{"formula": "AlN(0001), with three F for every four top Al atoms", "case": "surface Al atom (bonded to 3 N; 1.8 Å below the adsorbate-free surface's top heavy atom; one of 2 alike) beside intact adsorbed aniline, coverage 1.00 per nm²", "xc": "PBEsol ΔSCF on r2SCAN+rVV10 geometries", "remark": "its lab check passed, but had no case like this; the slab has an unscreened polarization field; the slab's own field lowers the top's lines by roughly 0.55 eV against the substrate's; its calibration, in a metal, may not carry over; a bond of the surface opens", "core-level Al 2p3/2 binding energy (from the vacuum level of the adsorbate-free surface, calibrated to one measured line) [eV]": 80.43}